First-principles data

Formula & Case & Theory & Remark & Result \\
\hline
pristine Co(0001) & C atom (in C4O4W; bonded to O and W; one of 3 alike) of the adsorbed product of the step W(CO)5* → W(CO)4* + CO* (earlier: W(CO)6 dissociates at its bond to CO), coverage 1.19 per nm² & PBEsol ΔSCF on r2SCAN+rVV10 geometries & its lab check passed, but had no case like this; the product may have lower forms & C 1s BE (vs. E$_F$, one-point calibration to experiment) 285.55 eV \\
hydroxyl-covered (0001) face of alpha-Al$_2$O$_3$ bearing 15.3 bridged OH groups per square nanometre & C atom (in C3NiO3; bonded to O and Ni; one of 3 alike) of the adsorbed product of the step Ni(CO)4 → Ni(CO)3* + CO, coverage 0.73 per nm² & PBEsol ΔSCF on r2SCAN+rVV10 geometries & its lab check passed, but had no case like this; the product may have lower forms; less sure, as electrons probably drifted into a level that the hole pulls down & C 1s binding energy (referenced to the vacuum level of the adsorbate-free surface, calibrated to one measured line) 291.79 eV \\
Ru(0001) with 1 ML of H in fcc sites & C atom (in a molecule with no bond to the surface; bonded to H, 2 C and Hf; one of 5 alike) of intact adsorbed HfCp(NMe2)3, coverage 0.99 per nm² & RPBE ΔSCF on r2SCAN+rVV10 geometries & its lab check passed, but had no case like this; at best metastable, as a reacted form is lower; the hole is probably overscreened in this small cell; a charge-transfer final state, so the main line may lie higher & C 1s BE (vs. E$_F$, one-point calibration to experiment) 284.62 eV \\
clean β-Ga$_2$O$_3$(010) surface & C atom (in C6H18HfN3; bonded to 3 H and N; 2.4 Å above the adsorbate-free surface's top heavy atom) of the adsorbed product of the step Hf(NMe2)4 → Hf(NMe2)3* + NMe2*, coverage 0.73 per nm² & HSE06 ΔSCF on r2SCAN+rVV10 geometries & its lab check passed, but had no case like this; the surface is metastable, as it has a lower form; the product may have lower forms & C 1s binding energy (referenced to the vacuum level of the adsorbate-free surface, calibrated to one measured line) 291.24 eV \\
clean monoclinic ZrO$_2$($\bar{1}$11) surface & C atom (bonded to 4 F) of intact adsorbed CF4, coverage 0.75 per nm² & r2SCAN ΔSCF on r2SCAN+rVV10 geometries & its lab check passed, but had no case like this; less sure, as electrons probably drifted into a level that the hole pulls down & C 1s binding energy (referenced to the vacuum level of the adsorbate-free surface, calibrated to one measured line) 301.26 eV \\
hydroxylated α-cristobalite SiO$_2$(101) (single silanols, 4.9 OH/nm²) & C atom (in C2H7NSSb; bonded to 3 H and N; one of 2 alike) of the adsorbed product of the step O-Sb(NMe2)2* + H2S → O-Sb(NMe2)(SH)* + HNMe2 (earlier: Sb(NMe2)3 binds at O-H and loses NMe2 as HNMe2), coverage 0.61 per nm² & HSE06 ΔSCF on r2SCAN+rVV10 geometries & its lab check passed, but had no case like this; the product may have lower forms; less sure, as electrons probably drifted into a level that the hole pulls down & C 1s binding energy (referenced to the vacuum level of the adsorbate-free surface, calibrated to one measured line) 291.45 eV \\
Si$_{0.5}$Ge$_{0.5}$(100) with all dimers as OH–Si–Ge–H, alternating in orientation along the row & C atom (in C2H4; bonded to 2 H and C, and to Ge of the surface) of reacted C2H4 (inserted into a surface Ge-Si bond), coverage 0.82 per nm² & r2SCAN ΔSCF on r2SCAN+rVV10 geometries & one random arrangement of the alloy; other products may be lower & C 1s binding energy (referenced to the vacuum level of the adsorbate-free surface, calibrated to one measured line) 288.54 eV \\
2×1-reconstructed Si(100) slab with both atoms of every dimer singly Cl-terminated & C atom (in CH3; bonded to 3 H, and to Si of the surface) of reacted ZnMe2 (split into CH3ClZn (with Cl from the slab, with no bond to the surface) and CH3 (on Si)), coverage 0.85 per nm² & HSE06 ΔSCF on r2SCAN+rVV10 geometries & its lab check passed, but had no case like this; other products may be lower & C 1s binding energy (referenced to the vacuum level of the adsorbate-free surface, calibrated to one measured line) 289.30 eV \\
pristine Ir(111) & C atom (in C7H9; bonded to 3 H and C) of the adsorbed product of the step Ru(EtCp)2 → Ru(EtCp)* + EtCp*, coverage 0.98 per nm² & PBEsol ΔSCF on r2SCAN+rVV10 geometries & its lab check passed, but had no case like this; the product may have lower forms & C 1s BE (vs. E$_F$, one-point calibration to experiment) 284.37 eV \\
bare (101) surface of anatase TiO$_2$ & C atom (bonded to O and 2 C) of intact adsorbed hexafluoroacetylacetone (enol), coverage 0.86 per nm² & PBEsol ΔSCF on r2SCAN+rVV10 geometries & its lab check passed, but had no case like this; at best metastable, as a reacted form is lower & C 1s binding energy (referenced to the vacuum level of the adsorbate-free surface, calibrated to one measured line) 291.90 eV \\
bare Cu(111) & C atom (bonded to H, C and Co, and to 3 Cu of the surface) of intact adsorbed dicobalt hexacarbonyl tert-butylacetylene, coverage 0.67 per nm² & RPBE ΔSCF on r2SCAN+rVV10 geometries & its lab check passed, but had no case like this; partly dissociated, with a bond stretched by over 18% & C 1s BE (vs. E$_F$, one-point calibration to experiment) 283.44 eV \\
β-Si3N4(0001) with 6.0 NH2 and 6.0 NH per nm² & C atom (in C3NiO3; bonded to O and Ni; one of 3 alike) of the adsorbed product of the step Ni(CO)4 → Ni(CO)3* + CO, coverage 0.67 per nm² & r2SCAN ΔSCF on r2SCAN+rVV10 geometries & its lab check passed, but had no case like this; the product may have lower forms; less sure, as electrons probably drifted into a level that the hole pulls down & C 1s binding energy (referenced to the vacuum level of the adsorbate-free surface, calibrated to one measured line) 291.18 eV \\
bare monoclinic HfO2(001) & C atom (bonded to 2 H, C and Al; one of 2 alike) of intact adsorbed AlEt3, coverage 0.95 per nm² & HSE06 ΔSCF on r2SCAN+rVV10 geometries & its lab check passed, but had no case like this; the surface is metastable, as it has a lower form; at best metastable, as a reacted form is lower & C 1s binding energy (referenced to the vacuum level of the adsorbate-free surface, calibrated to one measured line) 288.75 eV \\
amorphous Ta2O5 with 4.7 OH per nm² & C atom (in C8H20N2OTa; bonded to N and 3 C) of the adsorbed product of the step O-Ta(NtBu)(NEt2)2* + H2O → O-Ta(NtBu)(NEt2)(OH)* + HNEt2 (earlier: Ta(NtBu)(NEt2)3 binds at O-H and loses NEt2 as HNEt2), coverage 0.79 per nm² & PBEsol ΔSCF on r2SCAN+rVV10 geometries & its lab check passed, but had no case like this; one small patch, and a learned potential made the glass; the surface is metastable, as it has a lower form; the product may have lower forms & C 1s binding energy (referenced to the vacuum level of the adsorbate-free surface, calibrated to one measured line) 290.44 eV \\
clean Ge(100)-p(2×2) surface with asymmetric dimers & C atom (in C6H18N3Zr; bonded to 3 H and N; C-N 1.45 Å; one of 5 alike) of the adsorbed product of the step Zr(NMe2)4 → Zr(NMe2)3* + NMe2*, coverage 0.78 per nm² & r2SCAN ΔSCF on r2SCAN+rVV10 geometries & its lab check passed, but had no case like this; the product may have lower forms & C 1s binding energy (referenced to the vacuum level of the adsorbate-free surface, calibrated to one measured line) 291.18 eV \\
bare a-InGaZnO$_4$ surface & C atom (in C4H12HfN2; bonded to 3 H and N; one of 4 alike) of the adsorbed product of the step Hf(NMe2)3* → Hf(NMe2)2* + NMe2* (earlier: Hf(NMe2)4 dissociates at its bond to NMe2), coverage 0.86 per nm² & PBEsol ΔSCF on r2SCAN+rVV10 geometries & its lab check passed, but had no case like this; one small patch, and a learned potential made the glass; the product may have lower forms & C 1s binding energy (referenced to the vacuum level of the adsorbate-free surface, calibrated to one measured line) 291.04 eV \\
bare Ta(110) & C atom (in C8H13Pt; bonded to H, 2 C and Pt, and to Ta of the surface) of reacted Pt(MeCp)Me3 (split into C8H13Pt (on Ta) and CH3 (on Ta)), coverage 0.81 per nm² & r2SCAN ΔSCF on r2SCAN+rVV10 geometries & its lab check passed, but had no case like this; other products may be lower & C 1s BE (vs. E$_F$, one-point calibration to experiment) 284.31 eV \\
bare TiN (100) substrate & C atom (in C4H12HfN2; bonded to 3 H and N; C-N 1.44 Å) of the adsorbed product of the step Hf(NMe2)3* → Hf(NMe2)2* + NMe2* (earlier: Hf(NMe2)4 dissociates at its bond to NMe2), coverage 0.86 per nm² & RPBE ΔSCF on r2SCAN+rVV10 geometries & its lab check passed, but had no case like this; the program warned about the relaxation's electronic state; the product may have lower forms; the hole is probably overscreened in this small cell & C 1s BE (vs. E$_F$, one-point calibration to experiment) 286.33 eV \\
clean, distorted cubic TaN(100) surface & C atom (bonded to 3 H and C; one of 4 alike) of intact adsorbed SiH3(NiPr2), coverage 0.65 per nm² & r2SCAN ΔSCF on r2SCAN+rVV10 geometries & its lab check passed, but had no case like this; the thin slab distorts; the surface is metastable, as it has a lower form; the slab is probably too thin, so it may be 0.4 eV off; at best metastable, as a reacted form is lower; the hole is probably overscreened in this small cell & C 1s BE (vs. E$_F$, one-point calibration to experiment) 285.67 eV \\
clean C54-TiSi$_2$(001) & C atom (in CH3O; bonded to 3 H and O) of reacted SiMe3(OMe) (split into C3H9Si (on Si and Ti) and CH3O (on Ti)), coverage 0.64 per nm² & RPBE ΔSCF on r2SCAN+rVV10 geometries & its lab check passed, but had no case like this; the thin slab distorts; the surface is metastable, as it has a lower form; other products may be lower & C 1s BE (vs. E$_F$, one-point calibration to experiment) 286.54 eV \\
unfunctionalized (10$\bar{1}$0) face of ZnO in the wurtzite structure & C atom (in C4H12NSi; bonded to 2 H, N and C; one of 2 alike) of the adsorbed product of the step SiH2(NEt2)2 → SiH2(NEt2)* + NEt2*, coverage 0.75 per nm² & PBEsol ΔSCF on r2SCAN+rVV10 geometries & its lab check passed, but had no case like this; the product may have lower forms & C 1s binding energy (referenced to the vacuum level of the adsorbate-free surface, calibrated to one measured line) 291.30 eV \\
bare W(110) & C atom (bonded to H and 2 C, and to W of the surface; C-C 1.48 to 1.49 Å, C-surface W 2.22 Å) of intact adsorbed Mo(C6H6)2, coverage 0.88 per nm² & PBEsol ΔSCF on r2SCAN+rVV10 geometries & its lab check passed, but had no case like this; partly dissociated, with a bond stretched by over 18% & C 1s BE (vs. E$_F$, one-point calibration to experiment) 283.78 eV \\
bare Pd(111) & C atom (bonded to H, N and C, and to Pd of the surface; one of 2 alike) of intact adsorbed pyridine, coverage 0.95 per nm² & r2SCAN ΔSCF on r2SCAN+rVV10 geometries & its lab check passed, but had no case like this & C 1s BE (vs. E$_F$, one-point calibration to experiment) 284.84 eV \\
bare Cu2O(111) & C atom (bonded to H, N and C; one of 2 alike) of intact adsorbed pyridine, coverage 0.81 per nm² & HSE06 ΔSCF on r2SCAN+rVV10 geometries & its lab check passed, but had no case like this; another termination may be more stable; the surface is metastable, as it has a lower form; includes a rearrangement of the slab; less sure, as electrons probably drifted into a level that the hole pulls down & C 1s binding energy (referenced to the vacuum level of the adsorbate-free surface, calibrated to one measured line) 291.47 eV \\